First-principles data

* coesite (SiO₂), +2% biaxial strain in the (100) plane: vdW-DF-cx theoretical band gap 5.6 eV [measured: unstrained SiO2 (α-quartz, P3121): band gap 8.9 eV]